{"compound": "Cr₄GeC₂P", "space_group": "P6̄m2", "method": "DFT (r2SCAN)", "lattice parameter a [Å]": 3.000, "c [Å]": 11.59}
{"compound": "Hf₂IrAl₃", "space_group": "P6₃/mmc", "system": "(101̄0) facet, 4.5 Å film", "method": "N12", "remark": "doubtful: it includes the strain energy of another functional's geometry", "surface energy σ [J m⁻²]": 2.06}